orthorhombic BeSiN2 (Pna2_1), +0.75% biaxial strain in the (001) plane by HSE06+BSE → 589 nm refractive index with excitonic contributions included 2.148
C4H4Cl2 (P-1), at 1.5 GPa by G0W0+BSE → 589 nm refractive index with excitonic contributions included 1.827
HfO2 (P42/nmc) by HSE06+BSE → 589 nm refractive index with excitonic contributions included 2.299 [experiment: HfO2 (phase not stated): refractive index = 1.95 (infrared)]
Sr2GeO4 (I4/mmm) by HSE06+BSE → 589 nm refractive index with excitonic contributions included 1.984
Zn2SiS4 (I-42d) by HSE06+BSE → 589 nm refractive index with excitonic contributions included 2.535
Pb2ZnO2Cl2 (C2/m) by HSE06+BSE → 589 nm refractive index with excitonic contributions included 2.426
ordered MgSn0.5Si0.5N2 (I-42m), at 4.5 GPa by HSE06+BSE → 589 nm refractive index with excitonic contributions included 2.289
delafossite ScCuO2 (R-3m) by G0W0+BSE → 589 nm refractive index with excitonic contributions included 2.603
In2Si2O7 (C2/m) by HSE06+BSE → 589 nm refractive index with excitonic contributions included 1.893
MgCdZn4Se6 (Cm), on the lattice of MgCdZn4S6 by HSE06+BSE → 589 nm refractive index with excitonic contributions included 2.737
orthorhombic MgSiN2, +0.8% uniaxial strain along [001] by HSE06+BSE → 589 nm refractive index with excitonic contributions included 2.154
rhombohedral perovskite LaGaO3, +5.4% shear strain between [0001] and [1-100] by HSE06+BSE → 589 nm refractive index with excitonic contributions included 2.182
ordered K0.5Na0.5Sr0.5Ca0.5Cl3 (R3) by HSE06+BSE → 589 nm refractive index with excitonic contributions included 1.770
ilmenite-type ZnSiO3 (R-3), +2% biaxial strain in the (10-10) plane by HSE06+BSE → 589 nm refractive index with excitonic contributions included 1.941 [experiment: unstrained ZnSiO3 (amorphous): refractive index = 1.65 (at 589 nm)]
2H-AlN, +1.12% shear strain between [11-20] and [1-100] by HSE06+BSE → 589 nm refractive index with excitonic contributions included 2.210 [experiment: unstrained AlN (wurtzite, P63mc): refractive index = 2.15 (300 K, infrared)]
Mg6GeO8 (Fm-3m) by HSE06+BSE → 589 nm refractive index with excitonic contributions included 1.819
CdSbO2F (P2_1/m) by HSE06+BSE → 589 nm refractive index with excitonic contributions included 2.213
NiAs-type MgTe by HSE06+BSE → 589 nm refractive index with excitonic contributions included 3.394
K2NiF4-type Ba2ZrO4, +3% shear strain between [001] and [100] by HSE06+BSE → 589 nm refractive index with excitonic contributions included 2.168
cubic CaSiO3 perovskite (Pm-3m), -4.5% uniaxial strain along [001], other dimensions held by HSE06+BSE → 589 nm refractive index with excitonic contributions included 1.937 [experiment: unstrained CaSiO3 (β, wollastonite, P-1): refractive index = 1.61]
SrCaMg4Al4N8 (P1) by HSE06+BSE → 589 nm refractive index with excitonic contributions included 2.340
KAlSe2 (I-42d), at 8 GPa by G0W0+BSE → 589 nm refractive index with excitonic contributions included 2.391
Lu6TeO12 (R-3) by HSE06+BSE → 589 nm refractive index with excitonic contributions included 1.989
YGa3N4 (Pmm2) by HSE06+BSE → 589 nm refractive index with excitonic contributions included 2.722